First-principles data

Formula; Symmetry; Case; Theory; Result
tetragonal InGa2AlSb4; #121; neutral In on the Al site, pure-element reservoirs, 32-atom supercell; MACE-MPA-0 (machine-learned potential); formation energy 0.24 eV
rhombohedral Sc4IrCo2; #166; neutral Co vacancy defect, supercell of 28 atoms; HSE; density of states within about 0.4 eV of the Fermi level 0.471 states/eV per atom